With PBEsol on r²SCAN+rVV10 geometries, we obtain for a free-standing (111) film of 5 cation layers cut from polar orthorhombic (Pca21) HfO2 (polar axis c, with 4 H2O taken up on each face and 1 × (H⁺ taken off on the positive face and H⁺ added on the negative face) per 45 Å² cell) (remark: not checked against measurements; some molecules are loosely bound and turn easily; sensitive to the arrangement of H) a vacuum level of the positively polarized surface relative to the negatively polarized surface of 0.94 eV.

With PBEsol on r²SCAN+rVV10 geometries, we obtain for a freestanding (011)-oriented Hf0.5Zr0.5O2 thin film 8 cation layers thick, cut from the ferroelectric orthorhombic Pca2_1 phase (polarization along the c axis, alternating Hf/Zr layers, coverage of 1 HCl per 37 Å² on each surface) (remark: not checked against measurements; it may have no barrier to the lower form; sensitive to the arrangement of H; only metastable) a vacuum level of the positively polarized surface relative to the negatively polarized surface of -2.44 eV.

With r²SCAN on r²SCAN+rVV10 geometries, we obtain for a freestanding (111)-oriented ZrO2 thin film 3 cation layers thick, cut from the ferroelectric orthorhombic Pca2_1 phase (spontaneous polarization along c, positive termination takes up 1 OH⁻ and negative termination 1 H⁺, both per 46 Å²) (remark: not checked against measurements; sensitive to the arrangement of H) a vacuum level of the positively polarized surface relative to the negatively polarized surface of 0.34 eV.